RPBE//rev-vdW-DF2 run on CH2* on Al/Ru-terminated RuAl(110) (remark: the same calculation in rev-vdW-DF2 missed its lab check) finished: energy of formation from CH4(g) and H2(g) = 1.08 eV
RPBE//rev-vdW-DF2 run on Al(hfac)(CH3) adsorbed on Al/Cu-terminated θ-CuAl2(101), hfac: hexafluoroacetylacetonate (remark: the same calculation in rev-vdW-DF2 missed its lab check) finished: formation energy w.r.t. Al(s) + CH4(g) + H2O(g) + HF(g) + H2(g) = 10.22 eV